DFT results

[r²SCAN] orthorhombic TiO(SO4)·H2O (P212121, no. 19), (0 0 1) surface, O-terminated, with OH beneath: mean in-plane tensile surface stress = 0.8 N/m
[r²SCAN] monoclinic CrKP2S7 (C2, no. 5), (0 0 1) surface, terminated by a half layer of K, with S beneath: mean in-plane tensile surface stress = 0.0 N/m
[r²SCAN] Ca6FeN5 (P63/mcm), (11-22) surface, ending in N (out of Ca2N) over N, half a plane of Fe, Ca, 2 Ca, 2 Ca (out of Ca2N) and N: mean in-plane tensile surface stress = 0.4 N/m
[r²SCAN] Y8CuAl3 (P63mc), (10-10) surface, ending in half a plane of Y over Y: mean in-plane tensile surface stress = 0.9 N/m
[r²SCAN] monoclinic Sc6Te2Se (C2/m, no. 12), (0 1 0) surface, Sc6Te2Se-terminated, with Sc6Te2Se beneath: mean in-plane tensile surface stress = 1.0 N/m
[r²SCAN] trigonal dichromium nitride (P-31m, no. 162), (10-10) surface, Cr2N-terminated, with Cr2N and Cr2N beneath: mean in-plane tensile surface stress = 1.2 N/m
[r²SCAN] orthorhombic ZnRuCa (Imma, no. 74), (0 1 1) surface, terminated by a half layer of Zn, with Ca beneath: mean in-plane tensile surface stress = 2.7 N/m
[r²SCAN] ScPtGa (Pnma), (210) surface, ending in Pt over Sc: mean in-plane tensile surface stress = 1.6 N/m